According to MACE-MPA-0 (machine-learned potential), AlCoCr2 in #216 has an average volume per atom of 11.9 A^3/atom.

According to GGA-PBE, a neutral N vacancy (site 2 of 4) in Sc3Al2GaN6 in R3 (24-atom cell) has a computed max. energy gap near E_F of 1.080 eV and a computed occupied-unoccupied gap of 0.044 eV.